Calculated properties

Formula & Case & Theory & Remark & Result \\
\hline
Σ39 (752)[-111] symmetric tilt grain boundary in fcc Cu & - & PBEsol & not checked against measurements & ideal work of separation 2.93 J/m² \\
(101) twin boundary in NiSi with the MnP structure & - & PBEsol & not checked against measurements; a lower structure may exist & ideal work of separation 3.77 J/m² \\
(011) twin boundary in m-ZrO₂ & - & PBEsol & not checked against measurements; the cut leaves faces that lie above the crystal's plain ones; may depend on the cell's size & ideal work of separation 2.73 J/m² \\
Σ17 (530) symmetric tilt CSL boundary about the [001] axis in fcc Ir & - & PBEsol & not checked against measurements & ideal work of separation 4.92 J/m² \\
the Σ33 (441)[1-10] symmetric tilt grain boundary in CsCl-type IrAl & - & RPBE & not checked against measurements & ideal work of separation 2.52 J/m² \\
the (121) twin boundary in C54 TiSi2 & with a the shortest axis and c the longest & RPBE & not checked against measurements & ideal work of separation 2.10 J/m² \\
Σ17 (223) symmetric tilt CSL boundary about the [11̄0] axis in fcc Au & - & r2SCAN & not checked against measurements; the work of separation may be too high & ideal work of separation 1.62 J/m² \\
the Σ17 (410)[001] symmetric tilt grain boundary in rutile TiO2 & - & PBEsol & not checked against measurements; may depend on the cell's size & ideal work of separation 0.76 J/m² \\
hcp Ru(0001) / 7.3 F atoms per nm² / CsCl-type NiAl(110) junction & listed bottom to top, 13:7 surface-cell match, strain ≤ 1.1%, close-packed rows parallel & r2SCAN & this method missed its lab check; an idealized interface; the parted faces rebuild; it has moments that may be an artifact; a lower structure may exist & work of separation at the weakest cut 2.21 J/m² \\
(101)[010] STGB in β-Sn & - & r2SCAN & not checked against measurements; r2SCAN puts another bulk phase lower; the cut leaves faces that lie above the crystal's plain ones & ideal work of separation 0.89 J/m² \\
(112̄3) twin boundary of WC (WC structure) & - & PBEsol & not checked against measurements & ideal work of separation 5.44 J/m² \\
Σ3(771)/(113)[11̄0] asymmetric tilt GB in diamond cubic C & - & r2SCAN & not checked against measurements; a lower structure may exist; may depend on the cell's size & ideal work of separation 8.51 J/m² \\